multilayer MoS₂ (layers: 5, stacking: AbA BcB AbA CaC AbA), sites labeled bottom to top, uppercase for anions and lowercase for cations; r2SCAN+rVV10; distance between neighboring atomic planes at the interface of layers 1 and 2 from the bottom 3.101 angstrom; distance between neighboring atomic planes at the interface of layers 2 and 3 from the bottom 3.093 angstrom; distance between neighboring atomic planes at the interface of layers 3 and 4 from the bottom 3.093 angstrom; distance between neighboring atomic planes at the interface of layers 4 and 5 from the bottom 3.103 angstrom
5-layer WSe₂ slab with the stacking sequence AbA BcB AbA BaB AcA, sites labeled bottom to top, uppercase for anions and lowercase for cations; DFT (LDA) (remark: not checked against measurements); distance between neighboring atomic planes at the interface of layers 1 and 2 from the bottom 3.079 angstrom; distance between neighboring atomic planes at the interface of layers 2 and 3 from the bottom 3.089 angstrom; distance between neighboring atomic planes at the interface of layers 3 and 4 from the bottom 3.073 angstrom; distance between neighboring atomic planes at the interface of layers 4 and 5 from the bottom 3.082 angstrom
5-layer stack of BN in Ab Ca Ab Ca Ab stacking, sites labeled bottom to top, uppercase for anions and lowercase for cations; r2SCAN+rVV10; distance between neighboring atomic planes at the interface of layers 1 and 2 from the bottom 3.275 angstrom; distance between neighboring atomic planes at the interface of layers 2 and 3 from the bottom 3.261 angstrom; distance between neighboring atomic planes at the interface of layers 3 and 4 from the bottom 3.261 angstrom; distance between neighboring atomic planes at the interface of layers 4 and 5 from the bottom 3.275 angstrom
5-layer stack of WS2 in AbA BcB CbC AcA CbC stacking, sites labeled bottom to top, uppercase for anions and lowercase for cations; DFT (LDA) (remark: not checked against measurements); distance between neighboring atomic planes at the interface of layers 1 and 2 from the bottom 2.938 angstrom; distance between neighboring atomic planes at the interface of layers 2 and 3 from the bottom 2.944 angstrom; distance between neighboring atomic planes at the interface of layers 3 and 4 from the bottom 2.945 angstrom; distance between neighboring atomic planes at the interface of layers 4 and 5 from the bottom 2.940 angstrom
a stack of MoSe2, WSe2 and MoSe2 (bottom to top) in AbA BcB CbC stacking, sites lettered from the bottom, anions in capitals, strained to a common lattice; DFT (LDA) (remark: not checked against measurements); distance between neighboring atomic planes at the interface of layers 1 and 2 from the bottom 3.069 angstrom; distance between neighboring atomic planes at the interface of layers 2 and 3 from the bottom 3.057 angstrom
AbA BaB AbA-stacked WS₂/MoS₂/WS₂ heterotrilayer, sites labeled bottom to top, uppercase for anions and lowercase for cations, strained to the same lattice parameter; rev-vdW-DF2 (remark: not checked against measurements); distance between neighboring atomic planes at the interface of layers 1 and 2 from the bottom 3.052 angstrom; distance between neighboring atomic planes at the interface of layers 2 and 3 from the bottom 3.052 angstrom